r²SCAN run on Ag2MnGeS4 (#82), ↑↑↓ finished: net magnetic moment = 0.2 μB per atom
GGA-PBEsol run on UCo5Si3 (P4/mmm), +0.75% biaxial strain in the (001) plane finished: lattice constant a = 3.878 Å, density = 9.174 g/cm³, mean distance to the nearest neighbour = 2.371 Å, shortest distance from Si to its first shell of neighbours = 2.266 Å, longest distance from Si to its first shell of neighbours = 2.554 Å, strain normal to the (001) plane = -3.956 %
r²SCAN run on Rh8Ir (I4/mmm), at 4 GPa finished: density of states within about 0.2 eV of the Fermi level = 1.169 states/eV per atom
HSE run on palmierite-type Ba3Nb2O8 (remark: doubtful: the result may have an error that comes from the set-up or the analysis) finished: hole mass (harmonic mean over directions) = 2.170 m_e
AFQMC run on CBrN (#160) finished: cohesive energy = 4.108 eV/atom
GAM run on WNb4 (#12) finished: theoretical band gap = 0.0 eV
PET-OMAD-S (machine-learned potential) run on SrIr3Ga2 (#191) finished: elastic constant C44 = 82.91 GPa, Poisson's ratio (Hill average) = 0.295, longitudinal speed of sound in a polycrystal = 4.569 km/s, transverse speed of sound in a polycrystal = 2.464 km/s, elastic Debye temperature = 316.2 K
EAM (force field) run on Pt7Pd (#225) finished: shear modulus (Hill average) = 63.39 GPa, Young's modulus (Hill average) = 177.0 GPa, elastic constant C11 = 345.1 GPa, elastic constant C12 = 254.5 GPa, elastic constant C44 = 79.38 GPa, Poisson's ratio (Hill average) = 0.396
r²SCAN run on BaGe7P12 (#148) finished: hole mass (harmonic mean over directions) = 0.467 m_e
DFT-LDA run on Na2ScCrSe4 (P2/m), spins up-up-down finished: net magnetic moment = 0.1 μB per atom
r²SCAN run on SrTiPb2O6 (F-43m) (remark: doubtful) finished: hole mass (harmonic mean over directions) = 1.384 m_e
r²SCAN run on InB3As4 (Cm) finished: volume = 23 Å³ per atom